{"formula": "ZrTeSe", "sg": "P-3m1", "xc": "rVV10", "N(E) within ~0.4 eV of E_F [states/eV per atom]": 0.306, "G_H [GPa]": 20.00, "Young's modulus (Voigt–Reuss–Hill average) [GPa]": 49.61, "elastic stiffness c11 [GPa]": 85.01, "elastic stiffness c12 [GPa]": 20.15, "elastic stiffness c13 [GPa]": 12.91}
{"formula": "AuPbBi", "sg": "Fddd", "xc": "r2SCAN meta-GGA", "N(E) within ~0.4 eV of E_F [states/eV per atom]": 0.407}
{"formula": "Y₆In₃O₂", "sg": "I4/mmm", "xc": "DFT-LDA", "N(E) within ~0.4 eV of E_F [states/eV per atom]": 0.583}
{"formula": "Ge₄Si₅C₃", "sg": "P3m1", "case": "+1.6% biaxial strain parallel to (0001), zero out-of-plane strain", "xc": "GFN1-xTB (tight binding)", "N(E) within ~0.4 eV of E_F [states/eV per atom]": 0.133, "E(ε) − E(0) [meV atom⁻¹]": 5.802, "direction-averaged in-plane stress σ_ip (positive for tension) [GPa]": 3.281}
{"formula": "Al3Se2S", "sg": "C2/m", "case": "Immm order", "xc": "DFT-LDA", "N(E) within ~0.4 eV of E_F [states/eV per atom]": 0.393}
{"formula": "Ba2CuFeO3S", "sg": "P4/nmm", "case": "-3.6% biaxial strain in the (100) plane", "xc": "DFT-LDA", "N(E) within ~0.4 eV of E_F [states/eV per atom]": 0.366, "spin polarization P close to the Fermi level [%]": -57.79, "largest local spin magnetic moment μ_spin [μB]": 3.445}
{"formula": "Cr₂TaMoC₄", "sg": "Pmm2", "case": "Pmm2 ordering, 67% unlike pairs", "xc": "DFT (PBEsol)", "N(E) within ~0.4 eV of E_F [states/eV per atom]": 0.435, "energy relative to the Pmm2 ordering with 44% unlike pairs [meV atom⁻¹]": -19.94}
{"formula": "La₄Zn₄InSn₃", "sg": "Pm", "xc": "N12", "N(E) within ~0.4 eV of E_F [states/eV per atom]": 0.660}
{"formula": "MnCo₃Al₂", "sg": "P-3m1", "xc": "AM05", "N(E) within ~0.4 eV of E_F [states/eV per atom]": 0.644, "spin polarization P close to the Fermi level [%]": 54.69, "largest local spin magnetic moment μ_spin [μB]": 2.563}
{"formula": "L12 uranium trialuminide", "xc": "HSE06 hybrid DFT", "N(E) within ~0.4 eV of E_F [states/eV per atom]": 0.320, "largest local spin magnetic moment μ_spin [μB]": 2.361}
{"formula": "ScZr₅N₆", "sg": "C2/m", "case": "under an applied pressure of 4 GPa", "xc": "r2SCAN meta-GGA", "N(E) within ~0.4 eV of E_F [states/eV per atom]": 0.276}
{"formula": "Co2N", "sg": "Pbcn", "xc": "HSE03", "N(E) within ~0.4 eV of E_F [states/eV per atom]": 0.534}
{"formula": "SnSi₄C₇", "sg": "Amm2", "case": "lattice parameters set to GeSi₄C₇ values", "xc": "DFT-LDA", "N(E) within ~0.4 eV of E_F [states/eV per atom]": 0.193}
{"formula": "FeMn3Pt3", "sg": "P1", "xc": "HSE06 hybrid DFT", "N(E) within ~0.4 eV of E_F [states/eV per atom]": 0.381, "largest local spin magnetic moment μ_spin [μB]": 4.213}
{"formula": "ordered Hf₀.₇₅Zr₀.₂₅Se₂", "sg": "Pmmm", "xc": "DFT (PBEsol)", "remark": "doubtful: it relaxed to a cell whose proportions differ from the given one's by over 8%", "N(E) within ~0.4 eV of E_F [states/eV per atom]": 0.442}
{"formula": "HfTaTeSSe₂", "sg": "C2/m", "xc": "HSE06+D3(BJ)", "N(E) within ~0.4 eV of E_F [states/eV per atom]": 0.282}